O1 Sn1 in I4/m
functional: r2SCAN with spin–orbit coupling
valence spin splitting: 0.00 meV
valence spin splitting coefficient α: 0.00 eV Å
conduction spin splitting: 0.00 meV
conduction spin splitting coefficient α: 0.00 eV Å

H1 In1 Li2 O8 P2 in P2₁
functional: r2SCAN with spin–orbit coupling
valence spin splitting: 0.00 meV
conduction spin splitting: 0.00 meV

La2TiS5 in Pnma
functional: r2SCAN with spin–orbit coupling
valence spin splitting: 0.00 meV
valence spin splitting coefficient α: 0.00 eV Å
conduction spin splitting: 0.00 meV
conduction spin splitting coefficient α: 0.00 eV Å

Ca1 Mg1 O2 in Pnma
functional: r2SCAN with spin–orbit coupling
valence spin splitting: 0.00 meV
valence spin splitting coefficient α: 0.00 eV Å
conduction spin splitting: 0.00 meV
conduction spin splitting coefficient α: 0.00 eV Å